Simulation summary

| compound | space group | case | functional | remark | substitution energy [eV] |
|---|---|---|---|---|---|
| orthorhombic calcium zirconium trioxide | - | Si substitutional on O (3-fold site), 1/24 substitution | HSE06 | - | 11.1 |
| coesite (silicon(IV) oxide) | - | Mg substitutional on Si (site 2 of 2), 1/8 substitution | r2SCAN | - | 6.8 |
| K₃PdH₅ | P4/mbm | Ba substitutional on K (10-fold site), 1/12 substitution | r2SCAN | - | -0.2 |
| SbAsS₃ | Pnma | Bi substitutional on Sb, 1/8 substitution | HSE06+D3(BJ) | doubtful: it includes the strain energy of another functional's geometry | -0.3 |